DFT results

| formula | symmetry | theory | result |
|---|---|---|---|
| Y5P4Se | Immm | r2SCAN meta-GGA | yttrium 4d density of states at the Fermi energy per eV per yttrium atom 0.28; phosphorus 3p density of states at the Fermi energy per eV per phosphorus atom 0.055; selenium 4p density of states at the Fermi energy per eV per selenium atom 0.037 |
| CaMg2Ir | Pnma | r2SCAN meta-GGA | calcium 3d density of states at the Fermi energy per eV per calcium atom 0.35; iridium 5d density of states at the Fermi energy per eV per iridium atom 0.35 |